DFT results

adsorbed SiFCH$_{3}$ on Si-terminated tetragonal MoSi$_{2}$(112) by rev-vdW-DF2 -> shortest bond from adsorbate Si to surface Si 2.29 Å, shortest bond from adsorbate Si to surface Mo 2.57 Å, C-H bond length within the adsorbate 1.10 Å, C-Si bond length within the adsorbate 1.87 Å, Si-F bond length within the adsorbate 1.63 Å
SiI on the Si-terminated PtSi(011) surface (axes b < a < c) by rev-vdW-DF2 (remark: some starts fell apart, so it may be short-lived) -> shortest bond from adsorbate Si to surface Si 2.41 Å, shortest bond from adsorbate Si to surface Pt 2.43 Å, Si-I bond length within the adsorbate 2.49 Å
SiH$_{3}$SiH$_{2}$/NiSi(111) (Ni/Si termination, acac precoverage 1.9 × 10¹⁴ cm⁻²), 1.54 nm² cell, acac: acetylacetonate by rev-vdW-DF2 -> shortest bond from adsorbate Si to surface Si 2.39 Å, longest Si-H bond length within the adsorbate 1.50 Å, Si-Si bond length within the adsorbate 2.36 Å
SiH$_{2}$ adsorbate on TaSi$_{2}$(10$\bar{1}$2), Si-terminated by rev-vdW-DF2 -> shortest bond from adsorbate Si to surface Si 2.48 Å, shortest bond from adsorbate Si to surface Ta 2.59 Å, shortest bond from adsorbate H to surface Ta 1.90 Å, longest Si-H bond length within the adsorbate 1.76 Å